Simulation summary

Tl2BaTe2 (thallium barium telluride) (P-3m1) by r²SCAN+rVV10 -> total magnetic moment per atom 0.00 μB per atom